| compound | system | functional | remark | result |
|---|---|---|---|---|
| a free-standing (111) film of 5 cation layers cut from polar orthorhombic (Pca21) HfO2 | polar axis c, with 1 H2O taken up on each face per 45 Å² cell | r2SCAN+rVV10 | not checked against measurements | mean cation q$_{Bader}$ (cation layer 1 from the +P face) 2.65 e; mean cation q$_{Bader}$ (cation layer 2 from the +P face) 2.66 e; mean cation q$_{Bader}$ (cation layer 3 from the +P face) 2.66 e; mean cation q$_{Bader}$ (cation layer 4 from the +P face) 2.66 e; mean cation q$_{Bader}$ (cation layer 5 from the +P face) 2.65 e |
| vacuum-separated Hf$_{0.5}$Zr$_{0.5}$O$_{2}$ (111) slab containing 8 cation planes and constructed from the non-centrosymmetric orthorhombic structure (space group Pca2_1) | polar along c, Hf and Zr ordered in alternate layers, positive face carrying 1 extra OH⁻ and negative face 1 extra H⁺ per 45 Å² | r2SCAN+rVV10 | not checked against measurements | mean cation q$_{Bader}$ (cation layer 1 from the +P face) 2.65 e; mean cation q$_{Bader}$ (cation layer 2 from the +P face) 2.67 e; mean cation q$_{Bader}$ (cation layer 3 from the +P face) 2.67 e; mean cation q$_{Bader}$ (cation layer 4 from the +P face) 2.67 e; mean cation q$_{Bader}$ (cation layer 5 from the +P face) 2.67 e; mean cation q$_{Bader}$ (cation layer 6 from the +P face) 2.67 e |
| vacuum-separated ZrO$_{2}$ (110) slab containing 8 cation planes and constructed from the non-centrosymmetric orthorhombic structure (space group Pca2_1) | polarization along c, HF adsorbed on both sides, 1 per side per 37 Å² surface cell | r2SCAN+rVV10 | not checked against measurements | mean Bader charge of the cations in cation layer 1, counted inward from the surface and averaged over the two faces 2.67 e; mean Bader charge of the cations in cation layer 2, counted inward from the surface and averaged over the two faces 2.68 e; mean Bader charge of the cations in cation layer 3, counted inward from the surface and averaged over the two faces 2.68 e; mean Bader charge of the cations in cation layer 4, counted inward from the surface and averaged over the two faces 2.68 e |